DFT results

OFR2 predicts that a neutral vacancy on the U sublattice in VUC2 [Pnma, #62] (32 atoms per supercell) (remark: doubtful: the average over energy may be far from the value at the Fermi level itself, and can even change the other way) has a density of states within about 0.4 eV of the Fermi level of 0.911 states/eV per atom.

MS-B86bl gives a Ni-on-Ru substitution in Co5RuTa2 [Cmmm, #65] (1 of 4 replaced) a density of states within about 0.4 eV of the Fermi level of 0.798 states/eV per atom.

mBEEF gives a P-on-Se substitution (2-fold site) in Ag2TeSe4 [Pbam, #55] (1 of 16 replaced) (remark: doubtful: the cells may differ in a second way, such as a distortion that only some of them made, so their differences needn't come from the stated change) a density of states within about 0.4 eV of the Fermi level of 0.384 states/eV per atom.

r²SCAN predicts that a neutral vacancy on the Y sublattice in Al3MnY3Ge2 [P-62m, #189] (27 atoms per supercell) (remark: not the ground state) has a density of states within about 0.4 eV of the Fermi level of 0.408 states/eV per atom, a spin polarisation near the Fermi level of -26.39 % and a largest spin moment on one atom of 3.409 μB.

r2SCAN+rVV10 predicts that 6R-TaSe2 has a density of states within about 0.4 eV of the Fermi level of 0.530 states/eV per atom.

r2SCAN+SOC predicts that a Sb-on-Si substitution in PtIrSi4 [Fddd, #70] (1 of 16 replaced) has a density of states within about 0.4 eV of the Fermi level of 0.182 states/eV per atom.

vdW-DF-cx gives Sc17ZrAs6P9S3 [P1, #1] a density of states within about 0.4 eV of the Fermi level of 0.247 states/eV per atom.

r2SCAN+rVV10 predicts that Sc6As2Se3S [C2, #5] has a density of states within about 0.4 eV of the Fermi level of 0.455 states/eV per atom.

GGA-PBEsol gives AlCu2Nb [P4/mmm, #123] a density of states within about 0.4 eV of the Fermi level of 0.534 states/eV per atom.

r2SCAN-L predicts that BaMnAl3 [Pm-3m] has a density of states within about 0.4 eV of the Fermi level of 0.382 states/eV per atom.

r²SCAN predicts that TaZn2Ga4 [I4/mmm] has a density of states within about 0.4 eV of the Fermi level of 0.340 states/eV per atom.

r2SCAN+D3(BJ)-ATM predicts that neutral antisite Ga on the vanadium sublattice (site 1 of 2) in Ga2RuV5 [P-4m2, #115] (32 atoms per supercell) has a density of states within about 0.4 eV of the Fermi level of 0.796 states/eV per atom.

mBEEF predicts that TiPt7 [C2/m] has a density of states within about 0.4 eV of the Fermi level of 0.806 states/eV per atom.

r²SCAN predicts that Al2GaZr [P4/mmm, #123] has a density of states within about 0.4 eV of the Fermi level of 0.419 states/eV per atom.

r²SCAN gives Rh8FeCo [Cmmm] a density of states within about 0.4 eV of the Fermi level of 1.146 states/eV per atom, a spin polarisation near the Fermi level of -2.69 % and a largest spin moment on one atom of 3.152 μB.

OFR2 predicts that SnNi4U [F-43m, #216] has a density of states within about 0.4 eV of the Fermi level of 1.230 states/eV per atom, a spin polarisation near the Fermi level of 45.14 % and a largest spin moment on one atom of 1.317 μB.

r2SCAN+D3(BJ)-ATM predicts that an As-on-Se substitution (site 1 of 3) in Sn5TeSe5 [P-1, #2] (1 of 15 replaced) (remark: doubtful: the cells may differ in a second way, such as a distortion that only some of them made, so their differences needn't come from the stated change) has a density of states within about 0.4 eV of the Fermi level of 0.320 states/eV per atom.

rSCAN gives CaPtN [P42/mmc] a density of states within about 0.4 eV of the Fermi level of 0.289 states/eV per atom.

GGA-PBEsol gives Fe2BaSe4 [I4/m, #87] (remark: not the ground state; doubtful) a density of states within about 0.4 eV of the Fermi level of 0.804 states/eV per atom.

r²SCAN predicts that a neutral vacancy on the Sc sublattice in AlNiSc [P31m, #157] (27 atoms per supercell) has a density of states within about 0.4 eV of the Fermi level of 0.651 states/eV per atom.

r²SCAN predicts that a neutral vacancy on the Sn sublattice in SnCu4Au [F-43m, #216] (24 atoms per supercell) has a density of states within about 0.4 eV of the Fermi level of 0.347 states/eV per atom.

GGA-PBEsol gives a Hf-on-vanadium substitution in Ga2VO4 [Imma, #74] (1 of 4 replaced) a density of states within about 0.4 eV of the Fermi level of 0.313 states/eV per atom, a spin polarisation near the Fermi level of 14.76 %, a net spin moment of the cell of 2.799 μB and a largest spin moment on one atom of 1.953 μB.

r2SCAN+SOC gives Hf6CN [P-31c, #163] a density of states within about 0.4 eV of the Fermi level of 0.662 states/eV per atom.

HSEsol predicts that WPt14Pd [P4/mmm] has a density of states within about 0.4 eV of the Fermi level of 0.890 states/eV per atom.

GGA-PBEsol predicts that a neutral vacancy on the Ta sublattice in TaZr5C2N4 [P-6m2, #187] (48 atoms per supercell) has a density of states within about 0.4 eV of the Fermi level of 0.269 states/eV per atom.

r²SCAN predicts that a Pb-on-Sn substitution (site 2 of 3) in Sn6Nb6Ca [P6/mmm, #191] (1 of 18 replaced) has a density of states within about 0.4 eV of the Fermi level of 0.466 states/eV per atom.

r2SCAN+SOC gives Al5Cu3Ir2 [C2/m, #12] a density of states within about 0.4 eV of the Fermi level of 0.301 states/eV per atom.

HSE predicts that a Co-on-Pd substitution (10-fold site) in Pd6Ca2Sb [C2/m, #12] (1 of 24 replaced) has a density of states within about 0.4 eV of the Fermi level of 0.375 states/eV per atom, a spin polarisation near the Fermi level of 0.78 %, a net spin moment of the cell of 2.186 μB and a largest spin moment on one atom of 2.377 μB.

r2SCAN+rVV10 predicts that V2Ta4C3 [P3m1, #156] has a density of states within about 0.4 eV of the Fermi level of 0.361 states/eV per atom.

r²SCAN gives a Sc-on-La substitution (next to 4 Ag, 6 La and 4 Zn) in Zn3AgLa4 [P4/mmm, #123] (1 of 16 replaced) a density of states within about 0.4 eV of the Fermi level of 0.908 states/eV per atom.

r2SCAN+D4 predicts that a neutral vacancy on the Si sublattice in Cu5Si [P-62m, #189] (36 atoms per supercell) has a density of states within about 0.4 eV of the Fermi level of 0.288 states/eV per atom.

MGGAC gives Zr5N5O2 [C2/m, #12] a density of states within about 0.4 eV of the Fermi level of 0.113 states/eV per atom.